Q: What does LDA give for a sheet of 3R-WS2 (R3m) (3 layers)?
A: The calculated direct band gap is 1.737 eV.
Experimentally, bulk WS2 (3R, R3m) has a smallest direct gap of 2.06 eV (77 K, A exciton transition energy, exciton binding not added).

Q: What does rSCAN give for a 2D sheet of In2BrCl (remark: doubtful: it includes the strain energy of another functional's geometry)?
A: The enthalpy of mixing from the two-dimensional end members InCl and InBr of the same structure type is 8.543 meV per atom.